Computed values

Li2Sb2O3Te3 (No. 146), -3% uniaxial strain along [0001], other dimensions held | PET-OMat-S (machine-learned potential) | strain energy 4.303 meV atom⁻¹ | uniaxial stress (tension positive) -1.950 GPa
Rb2Au2I5Cl (Cm), -1% biaxial strain in the (100) plane | DFT-LDA | strain energy 1.278 meV atom⁻¹ | avg. in-plane stress (+ = tension) -0.641 GPa
CoNiSi4 (R-3m), -0.8% biaxial strain in the (11-20) plane | PET-OMAD-S (machine-learned potential) | strain energy 1.738 meV atom⁻¹ | avg. in-plane stress (+ = tension) -2.626 GPa
RbPb2PBr2 (P-6m2), -1% biaxial strain in the (0001) plane | GGA-PBEsol | strain energy 1.081 meV atom⁻¹ | avg. in-plane stress (+ = tension) -0.516 GPa
Sn3S2Se4, sheet, +0.8% biaxial strain in its plane | PET-MAD-S 1.6+D3(BJ) (machine-learned potential) | strain energy 1.460 meV atom⁻¹ | mean normal membrane stress (tension positive) 0.701 N/m
Dy2IrNi (Fm-3m), +1.5% uniaxial strain along [001] | PET-OMat-S (machine-learned potential) | strain energy 1.473 meV atom⁻¹ | uniaxial stress (tension positive) 1.598 GPa
ordered Ge0.5Si0.5O2 (No. 5), +2.4% uniaxial strain along [100] | GGA-PBE | strain energy 1.418 meV atom⁻¹ | uniaxial stress (tension positive) 1.294 GPa
GaIn2PAs2 (No. 8), +2% biaxial strain in the (001) plane | DFT-LDA | strain energy 6.653 meV atom⁻¹ | avg. in-plane stress (+ = tension) 2.110 GPa
Fe2Co3Ni3 (P4mm), +4.5% biaxial strain in the (110) plane | MACE-MPA-0 (machine-learned potential) | strain energy 45.60 meV atom⁻¹ | avg. in-plane stress (+ = tension) 13.62 GPa
SnTi3Se8, sheet, -1% biaxial strain in its plane | GFN1-xTB (tight binding) | strain energy 1.080 meV atom⁻¹ | mean normal membrane stress (tension positive) -0.473 N/m
HfZr3CN3 (R3m), +1.2% biaxial strain in the (0001) plane | PET-MAD-S 1.6 (machine-learned potential) | strain energy 4.395 meV atom⁻¹ | avg. in-plane stress (+ = tension) 4.729 GPa
Cd3TeS2 (No. 36), +3.6% uniaxial strain along [100] | r²SCAN | strain energy 4.677 meV atom⁻¹ | uniaxial stress (tension positive) 1.523 GPa